With r2SCAN ΔSCF on HSE06 geometries, we obtain for an Al atom (bonded to 4 N at 1.85 to 2.13 Å; 2.0 Å from the defect's centre; 3.3 Å into the Al0.25Ga0.75N from the interface at the Ga face (0001) of GaN) at interstitial H (charge +1; 5.3 Å into the Al0.25Ga0.75N from the interface at the Ga face (0001) of GaN) in a stack of pseudomorphic Al0.25Ga0.75N/GaN(0001) (remark: atoms' shifts narrowly missed their lab check; one small model of the interface; the alloy is an ordered stand-in; the frozen core made Al's shifts 12% off in test molecules) a ΔBE (Al 2p, same atom, with defect minus without) of 0.93 eV.